Calculated properties

Within DFT-PBEsol, NaSn2 [Fmmm] is found to have an electronic density of states near the Fermi level (within about 0.2 eV) of 0.421 states/eV per atom and a mean Fermi velocity ⟨vF⟩ of 9.370 10⁵ m/s.
Within optB88-vdW, the (11-20) surface of PbSiGe2 [P3m1] (6.2-Å-thick slab) is found to have an electronic density of states near the Fermi level (within about 0.2 eV) of 0.283 states/eV per atom.